Within rev-vdW-DF2, *MoO2(NH3)Br2 → *MoO2Br2 + *NH3 on β-Mo2N(001) (Mo/N-terminated) is found to have a Mo-N distance in the transition state (breaking bond) of 3.62 Å, a magnitude of the transition state's imaginary frequency (rigid slab) of 58 cm-1, a net Bader charge on the adsorbate in the transition state of -1.49 e and a zero-point correction to the forward barrier of -0.07 eV.
decomposition of surface-bound Mo(N(CH3)2) to adsorbed Mo and adsorbed N(CH3)2 on molybdenum (321) was studied in rev-vdW-DF2, where its Mo-N distance in the transition state (breaking bond) equals 2.53 Å, its magnitude of the transition state's imaginary frequency (rigid slab) equals 134 cm-1, its net Bader charge on the adsorbate in the transition state equals -0.47 e and its zero-point correction to the forward barrier equals -0.02 eV.